{"formula": "La located at the Σ7 (321)[-111] symmetrical tilt grain boundary in body-centred cubic Mo", "case": "substituting for Mo 2.3 Å from the boundary plane, one solute atom per 0.93 nm²", "xc": "r²SCAN", "remark": "this method missed its lab check", "segregation energy relative to a substitutional site in bulk Mo (negative = favorable segregation) [eV]": -1.74}
{"formula": "interfacial Ag in the Mo(110)/N-TiN(111) coincidence interface (N-terminated TiN)", "case": "substituting on the most open Mo site, one solute atom per 0.98 nm², matched at 14:13 surface cells, rotated by 0.8°, TiN strained by 0.2% and -2.7%", "xc": "r²SCAN", "remark": "not checked against measurements; an idealized interface, with no sites tried inside the TiN", "segregation energy relative to a substitutional site in bulk Mo (negative = favorable segregation) [eV]": -0.45}
{"formula": "interfacial Mg in the Mo(110)/Ta-TaN(0001) coincidence interface (Ta-terminated TaN, WC structure type)", "case": "one solute atom per 1.05 nm², matched at 15:14 surface cells, rotated by 0.4°, TaN strained by 1.4% and -0.7%", "xc": "GGA-PBEsol", "remark": "not checked against measurements; an idealized interface, with no sites tried inside the TaN", "segregation energy at the most stable site, relative to a substitutional site in bulk Mo (negative = favorable segregation) [eV]": -0.01}